Calculated properties

We ran BEEF-vdW on Zr3S2Se2Te2 [P-3m1] (+2% biaxial strain in the (0001) plane) and found that its volume is 29 Å³ per atom.

We ran DD-RSH-CAM on C4H6O [C2/c] and found that its calculated smallest direct gap is 8.182 eV.

When Ce2IrGe [P21/m] is calculated with r2SCAN, the density of states within about 0.2 eV of the Fermi level is 1.865 states/eV per atom, the spin polarisation near the Fermi level is 54.60 % and the largest spin moment on one atom is 0.341 μB.

We ran PBEsol on Co2NbGe2 [P4/mbm] and found that its energy of formation is -0.3 eV per atom.

When akimotoite (MgSiO3) (-4.5% uniaxial strain along [1-100], other dimensions held) is calculated with PBEsol, the calculated smallest direct gap is 6.514 eV. Measurements on unstrained MgSiO3 (enstatite, Pbca) find a band gap of 8.8 eV (300 K, normal-incidence specular reflectance).

We ran PBEsol on CoPd2Ni6 [C2/m] and found that its volume is 11 Å³ per atom.

When LuPd5Ge2 [Immm] is calculated with PET-OMat-S (machine-learned potential), the bulk modulus is 133 GPa.

We ran AK13 on P2TeO8 [C2/m] (remark: doubtful) and found that its hole mass (harmonic mean over directions) is 1.420 m_e.